Compound  Space group  System  Functional  Result
orthorhombic ordered Hf1.5Ti0.5N  Amm2  -0.5% (001) biaxial strain  r2SCAN meta-GGA  unit-cell parameter a 3.177 Å; cell length b 7.476 Å; c-axis lattice parameter 7.293 Å; crystal density 11.72 g cm⁻³; mean nearest-neighbour (NN) spacing 2.160 Å; shortest Ti–neighbor distance in the first coordination shell 2.107 Å
V2NbB4  Immm  -  PET-OMat-S (machine-learned potential)  bulk elastic modulus 260 GPa
tetragonal Co2LiSbSe4  I-42m  -  r2SCAN meta-GGA  crystal density 5.253 g cm⁻³; mean nearest-neighbour (NN) spacing 2.363 Å; unit-cell parameter a 5.461 Å; c-axis lattice parameter 11.92 Å; Co-site bond length averaged over the 4 nearest neighbours 2.274 Å
Ru3Co2Al5  R-3m  -  DFT (PBEsol)  average DOS within approximately ±0.2 eV of the Fermi level 0.672 states/eV per atom